With r2SCAN+rVV10 with HSE06 band edges, we obtain for a Cl substitutional on S (Cl_S) in rhombohedral MoS2 (Wyckoff position 3a at (0, 0, 0.42), chemical potentials most favourable to the defect) a defect formation energy at the valence band maximum (q = +1) of 0.56 eV, a defect formation energy at the valence band maximum (q = 0) of 1.52 eV and a defect formation energy at the valence band maximum (q = -1) of 3.02 eV.

Calculations on BeAs2 [C2/c] with r2SCAN with HSE06 band edges (remark: only lower bounds) yield a p-type Fermi-level pinning energy relative to the valence band maximum of -0.82 eV and an n-type Fermi-level limit below the conduction band edge of -0.68 eV.

Calculations on the (10-10) surface of LaPO4 [P6222] (ending in 2 O over 2 O and La2P2, from the bulk band edges) with r2SCAN yield a valence band maximum below the vacuum level of 7.58 eV.

Calculations on Co3NiSi8 [Pm-3m] with r2SCAN yield a ΔEf of -0.42 eV per atom.

Calculations on the Li-Sn pair (Li_Ga–Sn_Ga) in GaN with HSE06 yield an Eb (positive = bound) for Li_Ga^0 + Sn_Ga^+ → (Li_Ga-Sn_Ga)^+ of 0.32 eV, an Eb (positive = bound) for Li_Ga^- + Sn_Ga^+ → (Li_Ga-Sn_Ga)^0 of 0.64 eV and an Eb (positive = bound) for Li_Ga^2- + Sn_Ga^+ → (Li_Ga-Sn_Ga)^- of 1.00 eV.

With r2SCAN, we obtain for the (001) surface of Mg2V2O7 [P-1] (ending in O over O, Mg and V, from the bulk band edges) a valence band maximum below the vacuum level of 7.52 eV.

With r2SCAN+rVV10, we obtain for a (0001)-oriented Ba2SrZn2Ge2 surface [R-3m] (Ba-terminated, with ZnGe beneath) a surface energy γ of 0.41 J/m^2.

Calculations on a (11-20)-oriented La3AgSiS7 surface [P6_3] (terminated by half a plane of Ag2Si2S2, with S beneath, from the bulk band edges) with HSE06 yield a valence band maximum below the vacuum level of 6.21 eV.

With r2SCAN, we obtain for Sn and Zn on each other's sites in NiZnSn [F-43m] (charge: 0) an antisite pair formation energy (nearby sites) of 0.62 eV.

With r2SCAN+rVV10 with HSE06 band edges, we obtain for V on Ga's site in BaGaAlTe4 [P4/nbm] a PL FWHM (300 K, electron capture, initial charge +1) of 0.26 eV.

Calculations on antisite Si on the Cu sublattice (Si_Cu) in Tb3CuSiSe7 [P6_3] (at the defect's most favorable μ limit) with r2SCAN with HSE06 band edges (remark: further charges may be stable) yield a defect formation energy at the valence band maximum (q = +2) of -0.70 eV, a defect formation energy at the valence band maximum (q = +1) of 0.29 eV, a defect formation energy at the valence band maximum (q = -1) of 4.47 eV, a defect formation energy at the valence band maximum (q = -2) of 6.89 eV and a defect formation energy at the valence band maximum (q = -3) of 9.54 eV.

With r2SCAN with HSE06 band edges, we obtain for N on Se's site in stannite Cu2ZnGeSe4 [I-42m] (remark: further charges may be stable) an ε(-/0) − Ev of 0.17 eV and an Ec − ε(-/0) of 0.64 eV.

Calculations on a (210)-oriented cubic perovskite CsSrF3 surface (terminated by half a plane of CsF, with SrF2 beneath, from the bulk band edges) with r2SCAN yield an electron affinity (EA) of -0.30 eV.

Calculations on the Mg-O pair (Mg_Si–O_C) in 4H-SiC with HSE06 (remark: at or just beyond a band edge in HSE06) yield an ε(+/2+) − Ev of -0.10 eV and an Ec − ε(+/2+) of 3.24 eV.

With r2SCAN, we obtain for the (0001) surface of Ti2In2N [R-3m] (ending in In over Ti) a mean of the two principal surface stresses (tension positive) of 2.7 N/m.

Calculations on the Si-H pair (Si_Y–H_i) in cubic Y2O3 with HSE06 yield an Eb (positive = bound) for Fermi level at the host's own trapped hole's level of -0.17 eV, an Eb (positive = bound) for Fermi energy at mid-gap of 0.39 eV and an Eb (positive = bound) for neutral defects of 3.41 eV.